DFT results

Task: estimate the DFT (r2SCAN) result for Mg3ZnO4 (Cmmm).
Answer: average on-site harmonic force constant for magnesium 185 N/m, average on-site harmonic force constant for zinc 149 N/m and average on-site harmonic force constant for oxygen 186 N/m

Task: estimate the HSE06+SOC result for electrons in TlClO4 (Pnma).
Answer: largest ratio of power factor to scattering time at 300 K 12 ×10¹⁰ W/(m K² s), largest ratio of power factor to scattering time at 600 K 28 ×10¹⁰ W/(m K² s) and largest ratio of power factor to scattering time at 900 K 36 ×10¹⁰ W/(m K² s)

Task: estimate the DFT (r2SCAN) result for alpha-tellurium dioxide.
Answer: effective LO phonon energy ħω_LO 58 meV

Task: estimate the hybrid DFT (HSE06) result for Au2NiGeO4 (P2/m).
Answer: high-frequency dielectric constant 7.03, refractive index n 2.65, birefringence Δn 0.442, reflectivity below the band gap 0.205 and clamped-ion polarisability 15.2 Å³ per formula unit

Q: What does DFT (r2SCAN) give for KNaCuSi4O10 (P-1) (remark: without LO-TO splitting)?
A: The maximum zone-center phonon frequency (no LO-TO splitting) is 1147 1/cm.

Task: estimate the r²SCAN+U and HSE06 result for MnZnSi2O6 (C2/c).
Answer: high-frequency dielectric constant 2.92, ionic dielectric constant 4.49, refractive index n 1.71, birefringence Δn 0.044, reflectivity below the band gap 0.069 and clamped-ion polarisability 10.8 Å³ per formula unit

Task: estimate the HSE06+SOC result for hole carriers in AlIn2N3 (Cmc21).
Answer: thermopower at 900 K for a doping level of 1e+18 cm⁻³ 798 uV/K, thermopower at 900 K for a doping level of 1e+19 cm⁻³ 600 uV/K, thermopower at 900 K for a doping level of 1e+20 cm⁻³ 402 uV/K and thermopower at 900 K for a doping level of 1e+21 cm⁻³ 213 uV/K

Task: estimate the DFT (r2SCAN) result for TaHfO3N (P21) (for T = 300 K).
Answer: percentage ratio of third-order to harmonic forces under classical thermal sampling 12, four-phonon percentage of the total scattering rate of heat-carrying phonons 3 and off-diagonal contribution to lattice thermal conductivity in percent 2